r2SCAN meta-GGA gives hydrogen hopping between interstitial positions in hexagonal Ti3SiC2 (titanium silicocarbide) (space group P63/mmc, No. 194) (at the top of the highest barrier on the 3D diffusion pathway, 1 C neighboring H) a minimum H-C distance of 1.12 Å, a d(H–nearest ideal C site) of 1.03 Å and a H jump distance of 1.38 Å.